formula  space group  system  functional  remark  result
2H-MoSe2  P63/mmc  interstitial Ni, in the growth that favours it most, with chemical potentials relative to the elements of 0 eV for Ni  r²SCAN+rVV10 with HSE06 band edges  a lower state may be missing; the defect may not keep this charge in a larger cell; not checked against measurements  formation energy in the +2 charge state with the Fermi level at the valence band maximum 1.00 eV
the gas-phase dissociative electron attachment e⁻ + GaCl2(NMe2) → GaCl2⁻ + NMe2  -  -  B2GP-PLYP-D3(BJ)//ωB97X-D3(BJ)  not checked against measurements  0 K thermochemical threshold energy 0.21 eV
Mo(110) with adsorbed Mo(PF2)(PF3)2  -  -  RPBE//rev-vdW-DF2  the same calculation in rev-vdW-DF2 missed its lab check  formation energy taking Mo(s), HF(g), PH3(g) and H2(g) as the reference states -4.31 eV
vanadium on W's site beside O on Se's site in free-standing monolayer 2H-WSe2  -  -  HSE  -  most stable charge state for EF at midgap -1 e; most positive thermodynamically stable charge 0.00 e; minimum stable charge state -1 e